β-selenium(IV) oxide by r²SCAN+rVV10 and r²SCAN => electron-polaron mass m_pol 2.1 m_e
TiSnO4 (space group I4_1md), V_Ti defect by r²SCAN with HSE06 band edges => unpaired electron count at charge +4 2
t-triiron boride (space group I-4) by r²SCAN + spin-orbit coupling => local orbital moment on B for spin quantisation along the c axis -0.003 μ_B, local orbital moment on B for spin quantisation along the a axis -0.002 μ_B
Na4Pu3TiS8 (space group C2/m) by r2SCAN => heat of formation -1.82 eV/atom